Compound	System	Method	Remark	Result
the reaction H2* → 2 H* on Co(0001)	-	optB88-vdW//rev-vdW-DF2	not checked against measurements	surface reaction energy ΔE, each adsorbate in its own cell -0.78 eV
Mo(110) surface reaction step MoO2F2(s) + BH2(s) → MoO2F(s) + BH2F(s), with (s) denoting an adsorbed surface species	-	r2SCAN+rVV10//rev-vdW-DF2	this method puts whole depositions too far uphill	surface reaction energy ΔE, each adsorbate in its own cell 0.05 eV
scission of surface-bound CHCHCH into surface-bound C2H2 and CH on the Al termination of θ-CuAl2(001)	-	RPBE//rev-vdW-DF2	not checked against measurements	surface reaction energy ΔE, each adsorbate in its own cell 0.09 eV
amorphous Si3N4 with 4.3 NH2 and 4.3 NH per 100 Å² of surface	reaction [C4H7O2]* + MoCl5 → Cl* + [C4H7O2]MoCl4 at a full inhibitor layer of butanoic acid (bound by nPrCOOH + NH2* → C4H7O2* + NH3; 4.3 per nm²), less one molecule per cell,, surface cell area 1.16 nm²	r2SCAN+rVV10	not checked against measurements; its edge-sharing tetrahedra may be unusually reactive; one patch of a glass that a learned potential made; the slab has a lower form	ΔEr for forming the adsorbed products from the non-interacting reactants -0.82 eV
As2Se3 glass	reaction As-Se + H2O → As-OH + H-Se of one molecule with one As-Se bond, for one 2.52 Å As–Se bond chosen for its low-energy transition state, attacked As coordinated by 3 Se, leaving Se by 2 As, As–Se–As angle 87°	rev-vdW-DF2 on r2SCAN+rVV10 geometries	the same calculation in r2SCAN+rVV10 missed its lab check on reaction energies; a learned potential made the glass; includes a lasting rearrangement of the glass	reaction energy relative to the gas-phase molecule and the pristine glass (negative = exothermic) 0.31 eV
fragmentation of cyclo[C(CH2CH3)(SiCl2)CHCHCHCH] into ethylcyclopentadienyl and SiCl2 (all species adsorbed) on the (011) plane of IrSi (Si termination, axes ordered b < a < c)	-	optB88-vdW//rev-vdW-DF2	not checked against measurements	surface reaction energy ΔE, each adsorbate in its own cell 0.10 eV
the reaction Mo(NH2)Cl4* → Mo(HCl)(NH)Cl3* on Mo/N-terminated β-Mo2N(001)	-	RPBE//rev-vdW-DF2	this method puts whole depositions too far uphill	surface reaction energy ΔE, each adsorbate in its own cell 1.33 eV
Cu2O(100) with 5.6 bridging OH per nm² (a model of copper's native oxide)	reaction RuCp2 → Ru(C5H5)* + C5H5* (RuCp2 = bis(cyclopentadienyl)ruthenium), 1.43 nm² cell	rev-vdW-DF2//r2SCAN+rVV10	not checked against measurements	E(adsorbed products) − E(separated reactants), with the surface annealed 1.88 eV